DFT results

chlorine replacing one silicon atom 2.8 Å beneath the C54-phase TiSi$_{2}$(131) surface terminated by silicon and titanium, axes chosen so that a < b < c | BEEF-vdW on rescaled rev-vdW-DF2 geometries (remark: the same calculation in rev-vdW-DF2 missed its lab check on pure metals) | incorporation energy of Cl in place of Si (Cl supplied by gaseous HCl minus ½ H$_{2}$, displaced atom going to crystalline Si): 2.08 eV | segregation energy ΔE$_{seg}$ referenced to a like site 4.6 Å beneath the surface (negative values favour this site): 0.07 eV
Mo in place of one Rh atom 3.3 Å below the Si-terminated MnP-type RhSi(011) surface, axes b < a < c | rev-vdW-DF2 (remark: this method missed its lab check on pure metals) | Mo_Rh defect formation energy with chemical potentials from solid Mo and solid Rh: 1.92 eV
Ta_W defect 4.6 Å below the W(100) surface | r2SCAN+rVV10 on rescaled rev-vdW-DF2 geometries (remark: the same calculation in rev-vdW-DF2 missed its lab check on pure metals) | Ta_W defect formation energy with chemical potentials from solid Ta and solid W: -0.30 eV
Al/Ni-terminated (110) face of NiAl with one magnesium atom substituted at a top-layer aluminum site | r2SCAN+rVV10 on rescaled rev-vdW-DF2 geometries (remark: the same calculation in rev-vdW-DF2 missed its lab check on pure metals) | Mg_Al defect formation energy with chemical potentials from solid Mg and solid Al: 0.47 eV | segregation energy ΔE$_{seg}$ referenced to a like site 4.2 Å beneath the surface (negative values favour this site): -0.58 eV